Calculated properties

CH3-functionalized amorphous SiO2 (4.1 Si-CH3 per nm²), one impact of a neutral 25 eV Kr atom, incident along the normal, on a line that passes 0.98 Å from H 1.2 Å above the top and 1.54 Å from H 1.4 Å above the top, slab at 0 K; r²SCAN molecular dynamics (remark: not checked against measurements; the total energy wasn't well conserved; the error in the total energy is over a tenth of the energy lost; one trajectory, not a mean; a learned potential made the glass); outgoing kinetic energy of the scattered krypton projectile 2.06 eV; E_out/Ein for reflected Kr 8.2 %